## Ca₂MnZrO₆ [P2₁/c], T/K = 300
r2SCAN+U results
phonon frequency below which 50% of the heat is carried for a grain size of 100 nm: 99 cm^-1
phonon frequency below which 90% of the heat is carried for a grain size of 100 nm: 310 cm^-1

## Y₂HfO₅ [Pnma], T/K = 600
r²SCAN results
phonon frequency below which 50% of the heat is carried for a grain size of 100 nm: 73 cm^-1
phonon frequency below which 90% of the heat is carried for a grain size of 100 nm: 250 cm^-1